DFT results

Compound, Symmetry, System, Theory, Remark, Result
GeNO2, Pm, "neutral V_O defect (site 3 of 4), 32-atom cell, from the pure elements", HSE06+D3(BJ), doubtful: it includes the strain energy of another functional's geometry, formation enthalpy 3.79 eV
Sc3NiGa2Al3, P31m, "Cd_Ga defect, 1 in 6", BLYP, -, N(E) within ~0.4 eV of E_F 0.374 states/eV per atom
Hf2Se3Te, C2/m, "neutral Se vacancy (site 1 of 3), 24-atom cell, from the pure elements", MACE-MPA-0 (machine-learned potential), doubtful: it includes the strain energy of another functional's geometry, formation enthalpy 3.10 eV
MgCdS2, Pmmn, "As substituting for S (next to 4 Cd and 2 Mg), 1 in 16", PBEsol, -, calculated width of the largest electronic gap close to E_F 0.722 eV; calculated HOMO-LUMO energy gap ΔE_HL 0.000 eV
Mg3Ga2Al, Ibam, -, r2SCAN, -, volume 19.6 Å³ per atom
AuCuNi3Sn2, Cm, "(010) facet, 9.8 Å film", r2SCAN, -, WF 4.62 eV
NdPtIn, P-62m, "(10-10) facet, 6.5 Å film", PBEsol, -, magnetic moment 1.24 Bohr magnetons per atom
Ta9Pd26Si, I4/mmm, -, r2SCAN, -, N(E) within ~0.4 eV of E_F 0.381 states/eV per atom
SrMg2AuGa, I4mm, "(100) surface, 6.6 Å film", r2SCAN+SOC, -, WF 3.30 eV
Ag8Zn2Ga, -, "slab model of the (001) surface, about 12 Å thick (on the ordered crystal's own axes), with Li for the outermost Ag", LDA, -, N(E) within ~0.2 eV of E_F 0.342 states/eV per atom
delta-tungsten mononitride, -, "La_W defect, 5.56% La", r2SCAN, -, unit cell dimension a 2.891 angstrom; c-axis lattice parameter 3.041 angstrom; average bond length at the dopant site (6 nearest neighbors) 2.469 angstrom; volumetric strain based on volume per atom 8.035 %
Ru3Pt2CuAl2, P4/mmm, -, PET-OMat-S (machine-learned potential), -, volume 14.1 Å³ per atom